First-principles data

- InAlPAs (R3m), pressure: 3 GPa: DFT-r2SCAN relative volume variation -3.763 %
- Zn₂Cd₂SeTe₃ (Amm2): DFT-PBEsol mean atomic volume 29 A^3/atom
- Hf₂TaAu (P4/mmm): DFT-PBEsol minimum optical phonon frequency ω_min at the Γ point (imaginary modes negative) 93.44 cm^-1, phonon resistivity ρph perpendicular to c at T = 300 K 25.03 μΩ·cm, e-ph resistivity at 300 K (I ∥ c) 34.76 μΩ·cm, dimensionless electron–phonon coupling λel-ph 0.684, average distance an electron travels between collisions at 300 K 3.346 nm
- Ba₂AsCl (P4/mmm): r²SCAN0 theoretical band gap 1.1 eV
- calcium ferrite-type SrIn₂O₄, +2.4% strain along [001], no Poisson relaxation: DFT-PBEsol (remark: without LO-TO splitting) highest-frequency Γ mode without LO–TO splitting 553 cm^-1
- Cd2HgZn3Se6 (P3m1): Stillinger-Weber (force field) (remark: without LO-TO splitting) highest-frequency Γ mode without LO–TO splitting 321 cm^-1
- ScPd2Al3 (P6/mmm): r²SCAN-L formation energy from the elements -0.7 eV atom⁻¹
- Ti₂VWN₂ (P4mm), lattice parameters set to Ti₂TaWN₂ values: DFT-PBEsol bulk resistivity × MFP, c direction 31.03 10⁻¹⁶ Ω m²
- NbRh₂Cu (Fm-3m): DFT-PBEsol mean atomic volume 14 A^3/atom
- Rb₅AuI₄ (I4/mmm), +1.5% (001) biaxial strain, out-of-plane dimension fixed: HISS theoretical band gap 3.6 eV
- OCl₂ (I4₁/amd): HSE06+D3(BJ) mean atomic volume 23 A^3/atom
- CuHg₂AlS₄ (I-4): DFT-HSE06 theoretical band gap 1.4 eV